Simulation summary

* CsRbNiH4 in I-4m2, on the lattice of CsRbPdH4: mBJ mean electron mass 0.94 electron masses
* SnGd₄PTe₂ in Cmmm, orthorhombic, P2/m configuration, 62% heteroatomic pairs: r2SCAN meta-GGA density of states within about 0.4 eV of the Fermi level 0.424 states/eV per atom, spin polarisation near the Fermi level -8.84 %, largest spin moment on one atom 7.086 μB, energy relative to the P2/m order with 46% unlike pairs 54.29 meV/atom
* CdPb4S4Se in R3m: GW (G0W0@r²SCAN) calculated band gap 0.94 eV
* Ba2LaRuO6 in R-3: B3LYP calculated band gap 2.39 eV
* C₁₂H₈AgN₅O₃ in C2, monoclinic, pressurized to 3 GPa: r²SCAN+D3(BJ) (remark: doubtful) hole mass (harmonic mean over directions) 3.952 m_e
* WSe₂ (tungsten(IV) selenide) in P-3m1, trigonal, pressurized to 8 GPa: GFN1-xTB (tight binding) density of states within about 0.2 eV of the Fermi level 0.257 states/eV per atom, mean Fermi velocity 5.219 10⁵ m/s, enthalpy relative to the P-6m2 structure 69.75 meV/atom
* HgCuAgGeSe₄ in Ama2, orthorhombic: r2SCAN meta-GGA lattice constant a 8.645 Å, lattice constant b 8.260 Å, lattice constant c 11.27 Å, density 6.278 g/cm³, mean distance to the nearest neighbour 2.445 Å
* Fe11Si5 in Pm-3m: PBEsol+SOC net moment 0.77 μB per atom
* Nb-W-Co compound NbWCo₄ in F-43m, cubic: vdW-DF2 net moment 0.17 μB per atom
* cadmium tin zinc oxide CdSn₂ZnO₄ in Imm2, orthorhombic, keeping the MgSn₂ZnO₄ lattice: evGW0@r²SCAN calculated band gap 1.75 eV
* iron platinum germanide FePt₂Ge in Fm-3m, cubic: DFT-LDA volume 14.0 Å³ per atom
* Mn-Fe compound Mn₅Fe in Cmmm, orthorhombic: GGA-PBEsol (remark: doubtful) lowest optical phonon at the zone centre (negative if imaginary) 162.1 cm⁻¹